r²SCAN on HSE06 geometries run on zinc-blende Si0.5Ge0.5 (space group F-43m), defect pair of interstitial hydrogen and the silicon vacancy, an ordered alloy, charge -2, spin 1/2, about Cs symmetry, nucleus: Ge with 4 Si at 2.41 to 2.43 Å, 4.17 Å from the atom with the most spin, mean of 2 alike (remark: the isotropic part lacks core polarization) finished: a_iso(⁷³Ge) = -11.3 MHz, ⁷³Ge dipolar hyperfine constant T (A∥ = a_iso + 2T) = -1.74 MHz
ωB97M-V//ωB97X-D3(BJ) run on dissociative electron capture by gaseous ZrH2Cl to give ZrHCl⁻ and atomic hydrogen (remark: not checked against measurements; a structure keeps a stray imaginary mode) finished: thermodynamic energy threshold E_thr at 0 K = 2.02 eV